{"formula": "amorphous indium-zinc oxide (1:2 In:Zn)", "case": "O atom (bonded to 1 In and 3 Zn; 3.45 Å from the defect) at interstitial H (charge -1; as a hydroxyl; nearest metals Zn at 2.5 Å, Zn at 2.6 Å, Zn at 2.6 Å, In at 2.7 Å and In at 2.7 Å)", "xc": "DFT-r2SCAN", "remark": "not checked against measurements; a learned potential made the glass; it may ionize in a larger cell; metals trap two of the electrons, and in HSE06 such forms are almost never as stable as charge +1; includes a lasting rearrangement of the glass; without the cell's charged background, about 0.2 eV higher per unit of positive charge; with the core hole its sign may differ", "initial-state O 1s binding-energy shift (relative to its element's mean in the defect-free film) [eV]": -0.11, "initial-state O 1s binding-energy shift (relative to the same atom without the defect) [eV]": -0.12}
{"formula": "amorphous mixed oxide of indium, gallium and zinc in the atomic proportions 10:1:1", "case": "O atom (bonded to 2 In and 1 Zn; 2.80 Å from the defect) at interstitial H (charge -1; as H on metal; nearest metals In at 1.8 Å, Zn at 2.2 Å, In at 2.8 Å, In at 3.2 Å and In at 3.2 Å)", "xc": "DFT-r2SCAN", "remark": "not checked against measurements; a learned potential made the glass; usually not the lowest form at this charge; includes a lasting rearrangement of the glass; without the cell's charged background, about 0.2 eV higher per unit of positive charge; with the core hole its sign may differ", "initial-state O 1s binding-energy shift (relative to its element's mean in the defect-free film) [eV]": -0.18, "initial-state O 1s binding-energy shift (relative to the same atom without the defect) [eV]": -0.17}